According to PBEsol ΔSCF on r2SCAN geometries, Te_Cd in zinc-blende CdTe (space group F4̄3m) (charge +2, atom: Cd with 4 Te at 2.81 to 2.94 Å, 4.7 Å from the defect) (remark: such values missed their lab check, which had only other elements) has a binding-energy shift of the Cd 3d photoemission peak from its position in the defect-free material of 0.51 eV.
At the HSE06 ΔSCF on r2SCAN geometries level, the (Cd_Ga–Te_P) defect complex in 3C-GaP (charge 0, atom: Cd with 3 P at 2.46 Å and 1 Te at 2.78 Å, part of the defect) (remark: such values missed their lab check, which had only other elements; one k-point can split like atoms by about 0.3 eV) shows a Cd 3d core-level binding energy shift relative to substitutional Cd on the Ga site in charge state -1 of 0.55 eV.
At the r2SCAN ΔSCF level, the (Cd_In–Sn_In) defect complex in zinc-blende InP (space group F4̄3m) (charge 0, atom: Cd with 4 P at 2.54 to 2.58 Å, part of the defect) (remark: such values missed their lab check, which had only other elements; one k-point can split like atoms by about 0.3 eV) shows a Cd 3d core-level binding energy shift relative to substitutional Cd on the In site in charge state -1 of 0.30 eV, an initial-state Cd 3d binding-energy shift with respect to the Cd_In defect with charge -1 of 0.30 eV and a final-state screening term in ΔEB(Cd 3d) relative to Cd_In(q = -1) of 0.00 eV.